Within PBE0, In$_{4}$AlAs$_{5}$ (I$\bar{4}$, no. 82) is found to have a V/N of 27 Å³ per atom.